DFT results

r²SCAN+rVV10 predicts that single Cd atom on freestanding 1T-TiS2 monolayer with two S vacancies at nearest sites on opposite faces (as adsorbed) (remark: the spin state depends on the k-mesh) has a Hirshfeld atomic spin moment, Cd of 0.00 μ_B and a total spin moment M_tot of 4 μ_B.